Calculated properties

When NiCuAl (Cmcm) is calculated with PET-OMat-S (machine-learned potential), the volume per atom is 12 Å^3/atom.

We ran PET-OMat-S (machine-learned potential) on CdHgS2 (I-42d) and found that its volume per atom is 27 Å^3/atom.

We ran PBEsol on rhombohedral ScYAsBi (R3m) and found that its volume per atom is 25 Å^3/atom.

When MgZn3Cd6S2Te8 (P1) is calculated with PET-MAD-S 1.6 (machine-learned potential), the volume per atom is 31 Å^3/atom.

When Y6NiPt3Ag6 (P-6) is calculated with SevenNet-0 (machine-learned potential), the volume per atom is 22 Å^3/atom.

When tetragonal CsRbPdH₄ (I4̄m2) is calculated with HSE06, the volume per atom is 24 Å^3/atom.

We ran r2SCAN on tetragonal La₄Au₆CuAgAl₈ (I4̄2m) and found that its volume per atom is 21 Å^3/atom.

We ran HSE06 on monoclinic SnSi₃ (Cm) and found that its volume per atom is 25 Å^3/atom.